Calculated properties

- LiTi2N3 in Cmcm: r2SCAN magnetization M 0.00 Bohr magnetons per atom
- Zn2TeSe in P-4m2, gap: G0W0, wavelength: 480, thickness: 500: G0W0 from r²SCAN theoretical G0W0 band gap to which the spectrum is shifted 2.28 eV [measured: ZnSe0.5Te0.5 (alloy, F-43m): band gap = 2.3 eV]
- Ge2TeS6 in P21/c: r²SCAN+rVV10 formation energy from the elements -0.25 eV atom⁻¹
- La2FeTe4 in Immm: r²SCAN+rVV10 maximum atomic magnetic moment μ_max 2.86 μB, magnitude of the spin polarisation of the Fermi-level density of states 29 %
- VCo4H5 in I4/m, double counting: fixed, bands: pbesol, kelvin: 600: PBEsol+DMFT at 600 K with a fixed double counting, paramagnetic gap in the paramagnetic DMFT spectral function 0.0 eV, DMFT mass enhancement 1.62, Sommerfeld coefficient γ per formula unit from DMFT 45.1 mJ/(mol K²), largest long-lived local moment along one axis in paramagnetic DMFT 0.31 μB, largest single-axis instantaneous local moment from dynamical mean-field theory 1.85 μB
- Ge2SiS6 in R-3m: r²SCAN+rVV10 formation energy from the elements -0.40 eV atom⁻¹
- CaTiSe2 in P-1: r2SCAN magnetization M 0.00 Bohr magnetons per atom
- Mn2CrSbS6 in I212121: r²SCAN+rVV10 ρ 3.87 g cm⁻³, cohesive energy of the solid 3.95 eV atom⁻¹, DOS at EF 0.193 per eV per atom
- CrS2 in Fd-3m: r2SCAN magnetization M 0.70 Bohr magnetons per atom
- ScGa2CrSe6 in R-3m: r²SCAN+rVV10 formation energy from the elements -0.94 eV atom⁻¹
- Cs2NiAs2 in Pmma: HSE06 theoretical direct gap Eg^dir 1.80 eV, theoretical band gap with SOC 1.62 eV
- Ni2MnF6 in P42/mnm: r²SCAN+U incompressibility 114 GPa
- V3Si2O8 in C2: r²SCAN+U formation energy from the elements -2.68 eV atom⁻¹
- Sr2SbI in R-3m: HSE06 theoretical E_gap 1.81 eV
- FeAlRh2O6 in R3: r²SCAN+U formation energy from the elements -1.69 eV atom⁻¹
- V4BS8 in F-43m, double counting: fixed, bands: pbesol, kelvin: 600: PBEsol+DMFT at 600 K with a fixed double counting proportion of states on the magnetic ions at the poorer edge of the DMFT band gap, defined as 0 if the gap is absent or set by a broad band 0.00 %
- Zn3CoTaN4 in Pm: r2SCAN formation energy from the elements -0.38 eV atom⁻¹
- Ga4Ge3 in C2/m: r2SCAN magnetization M 0.00 Bohr magnetons per atom
- NiCo3S4 in R3m: r²SCAN+rVV10 (remark: the magnetic order is undecided) magnetization M 0.00 Bohr magnetons per atom
- Ta2MnCoRu4 in P4/mmm: r2SCAN formation energy from the elements -0.27 eV atom⁻¹
- Co7Al in Im-3m, compare: mixture: PBEsol V_PBEsol 10.78 A^3/atom, E_form at the PBEsol level -0.037 eV atom⁻¹, largest atomic magnetic moment calculated with the PBEsol functional 1.76 μB
- La2FeS4 in Pbam: r²SCAN+rVV10 theoretical direct gap Eg^dir 0.35 eV
- Th2CoNi9 in Immm: r2SCAN volume per atom 13.8 A^3/atom
- CoGaAl2 in Cm: r2SCAN magnetization M 0.00 Bohr magnetons per atom
- Cr5Nb2W2O18 in P42nm: r²SCAN+U formation energy from the elements -2.49 eV atom⁻¹
- Ra2Ba4Au3Sb3 in P-3m1: r²SCAN+rVV10 ρ 7.66 g cm⁻³, energy relative to competing phases 15 meV atom⁻¹, cohesive energy of the solid 3.74 eV atom⁻¹
- GeSi2Te5 in P21/c: r²SCAN+rVV10 ρ 4.80 g cm⁻³, energy relative to competing phases 21 meV atom⁻¹, cohesive energy of the solid 3.33 eV atom⁻¹
- NiSiO4 in Cmcm: r²SCAN+U maximum atomic magnetic moment μ_max 0.88 μB, saturation magnetisation μ_0M_s 0.25 T, magnitude of the spin polarisation of the Fermi-level density of states 26 %, lowest energy among non-FM spin configurations, referenced to FM 16 meV per magnetic atom
- GaO(CO2)F in P63mc: r²SCAN+rVV10 formation energy from the elements -1.79 eV atom⁻¹
- MgNi4S5 in I4/mmm: r²SCAN+rVV10 formation energy from the elements -0.48 eV atom⁻¹
- La2Rh3Bi2 in I213: r2SCAN rigidity modulus 27 GPa, E-modulus 72 GPa
- BaCrVOS2 in Imma: r2SCAN ρ 4.87 g cm⁻³, cohesive energy of the solid 4.98 eV atom⁻¹, DOS at EF 0.096 per eV per atom